Computed values

[DFT (PBEsol)] orthorhombic Ca2 Pd1 Pt3 Si4 (C222), neutral Pd antisite on the Ca site, supercell of 30 atoms: DOS within ~0.4 eV of EF = 0.423 states/eV per atom
[DFT (PBEsol)] orthorhombic Ir1 Ru1 (Pmma), (0 0 1) facet, 14.1 Å thick film: surface energy γ = 3.2 J m⁻²
[r2SCAN+SOC] monoclinic Hf1 S2 Se2 V1 (C2/m), two-dimensional crystal, 1-layer: total magnetic moment per atom = 0.2 Bohr magnetons per atom
[HSE06+D3(BJ)] hexagonal Se1 Te2 (P63mc), two-dimensional crystal, thickness of 2 layers: computed band gap Eg = 0.7 eV
[r2SCAN+SOC] C40 tantalum disilicide, La dopant on a Ta site, 1 in every 18 substituted (remark: doubtful: it includes the strain energy of another functional's geometry): substitution energy E_sub = 4.1 eV
[r2SCAN+D3(BJ)] 1T-PtSe2 (P-3m1): length of lattice vector a = 3.730 Å, cell parameter along the c axis = 5.226 Å [experiment: a = 3.728, c = 5.081 Å (Cd(OH)2 type, 293 K, X-ray powder diffraction)]
[SevenNet-0+D3(BJ) (machine-learned potential)] K3RbAl4As4O2 (P1): atomic volume = 23 Å^3/atom
[HSE06 hybrid DFT] tetragonal In3 Sc2 Sr1 (P4/mmm), (1 0 1) facet, 13.8 Å thick film: E_vac − EF = 3.4 eV